| Formula | Symmetry | Functional | Result |
|---|---|---|---|
| NiMnF$_6$ | #148 | r2SCAN+U | mean vibrational wavenumber of the Ni sublattice 230 cm^-1; mean vibrational wavenumber of the Mn sublattice 388 cm^-1; mean vibrational wavenumber of the F sublattice 333 cm^-1 |
| Ca3Ga4O9 | Cmm2 | DFT (r2SCAN) | total (electronic + ionic) dielectric constant 10.6 |